Computed values

With r2SCAN meta-GGA, we obtain for cubic NbN [No. 225] ((001)[110] shear loading, all other σij = 0) (remark: in r2SCAN the structure is unstable, or nearly so, even before it's strained) a length of the most stretched Nb–N bond at 35% shear strain of 2.355 Å, a length of the most stretched Nb–N bond at 38.5% shear strain of 2.391 Å, a length of the most stretched Nb–N bond at 42% shear strain of 2.431 Å, a length of the most stretched Nb–N bond at 43.7% shear strain of 2.455 Å and a length of the most stretched Nb–N bond at 45.5% shear strain of 2.479 Å. With DFT (PBEsol), we obtain for a single Mo adatom on 1 ML pseudomorphic Rh/Ru(0001) (remark: the same calculation in r2SCAN+rVV10 missed its lab check on metal adatoms; the added element's arrangement is assumed) an adatom adsorption energy E_ads (gas-phase atom as zero, negative if bound) of -5.494 eV.